First-principles data

| compound | space group | system | method | frequency of the lowest Γ-point optical mode (negative values denote imaginary frequencies) [cm⁻¹] |
|---|---|---|---|---|
| HgPb3Se3Te | R3m | at 8 GPa | GFN1-xTB (tight binding) | 28.72 |
| NbIr | P4/mmm | -1.5% uniaxial strain along [100] | PET-OMAD-S (machine-learned potential) | 149.3 |